Computed values

According to DFT-r2SCAN, Cd₆S₅Te (No. 8) has a ΔH_f of -0.76 eV atom⁻¹. At the r²SCAN+D3(BJ) level, Mg₂Ta₂IBr₇ (No. 8) shows a ΔH_f of -1.16 eV atom⁻¹.